First-principles data

PBE gives the (001) bcc Fe surface (d_slab = 4.2 Å) a DOS near E_F (about ±0.2 eV) of 1.232 states/eV per atom, a spin polarisation in the vicinity of the Fermi level of -68.94 % and a largest local spin magnetic moment μ_spin of 2.891 μB.
PBE predicts that the (111) Mn surface (space group Fm3̄m) (d_slab = 6.1 Å) (remark: doubtful) has a DOS near E_F (about ±0.2 eV) of 1.712 states/eV per atom.
r²SCAN+D3(BJ) predicts that a (001) slab of AgCuSn (~13 Å thick, outermost Sn replaced by In) (remark: doubtful) has a DOS near E_F (about ±0.2 eV) of 0.391 states/eV per atom.
PBE+D3 predicts that the (111) surface of Ag (space group Fm-3m) (16.4 Å film) has a DOS near E_F (about ±0.2 eV) of 0.277 states/eV per atom.